DFT results

HSE gives a P vacancy near the interface of Al2O3 on In-terminated InP(001) (1.9 Å into the InP from interface 2, the lower cation-terminated (001) face of InP against Al2O3, at a site bonded to 4 In) (remark: one site in one model; shallow levels aren't counted; the defect moves or rebonds away from this site; includes a wider rearrangement of the stack) a stable charge with the Fermi level at the VBM of InP of 3 e and a stable charge with the Fermi level at the CBM of InP of 1 e.